{"compound": "PtTe2", "space_group": "#186", "system": "2D form, thickness 1 layer", "method": "SG4", "electron affinity [eV]": 3.92}
{"compound": "Ti2Sr2As2OF2(100) surface", "space_group": "#139", "system": "8.0-Å-thick slab", "method": "r²SCAN+SOC", "electron affinity [eV]": 2.46}
{"compound": "AsP", "space_group": "#10", "system": "2D form, 2-layer", "method": "rMGGAC", "electron affinity [eV]": 4.07}
{"compound": "ordered MoS1.5Te0.5", "space_group": "#12", "system": "2D form, thickness 1 layer", "method": "DFT (LDA)", "remark": "doubtful", "electron affinity [eV]": 3.73}
{"compound": "Ge2Si", "space_group": "P-3m1", "system": "(10-10) surface, 13.7 Å film, hydrogen-capped", "method": "DFT-PBEsol", "electron affinity [eV]": 3.68}
{"compound": "ordered Cd0.5Hg0.5Se(010) surface", "space_group": "#8", "system": "8.7-Å-thick slab", "method": "HISS", "electron affinity [eV]": 4.35}
{"compound": "ordered GaTe0.5Se0.25S0.25", "system": "neutral Ga vacancy (site 5 of 8) in a sheet, supercell of 32 atoms", "method": "r²SCAN+D3(BJ)", "remark": "doubtful", "electron affinity [eV]": 5.40}
{"compound": "GaCaLiN2(010) surface", "space_group": "#14", "system": "13.8-Å-thick slab", "method": "PBEsol+D3", "electron affinity [eV]": 1.82}
{"compound": "In2Po5", "space_group": "#12", "system": "2D form, thickness 1 layer", "method": "rVV10", "electron affinity [eV]": 4.25}
{"compound": "NiTa2O6", "space_group": "P42/mnm", "system": "(001) surface, 9.0 Å film", "method": "HSEsol", "electron affinity [eV]": 4.51}
{"compound": "CdCa2O3(001) surface", "space_group": "#71", "system": "20.0-Å-thick slab", "method": "DFT (LDA)", "electron affinity [eV]": 2.32}
{"compound": "Mg4MnSTe4", "space_group": "I-4", "system": "(100) surface, 19.7 Å film", "method": "DFT-PBEsol", "electron affinity [eV]": 4.14}
{"compound": "Zn2MnN3(110) surface", "space_group": "#36", "system": "9.4-Å-thick slab", "method": "DFT-HSE06", "remark": "not the ground state; doubtful", "electron affinity [eV]": 4.07}
{"compound": "HgGeSe(010) surface", "space_group": "#11", "system": "9.9-Å-thick slab", "method": "TASK", "electron affinity [eV]": 3.45}
{"compound": "Mo3S5Te", "space_group": "#8", "system": "2D form, thickness 1 layer", "method": "HSE06+D3", "remark": "doubtful", "electron affinity [eV]": 3.49}
{"compound": "SnSSe", "space_group": "C2/c", "system": "sheet, 2 layers", "method": "r²SCAN+rVV10", "electron affinity [eV]": 5.23}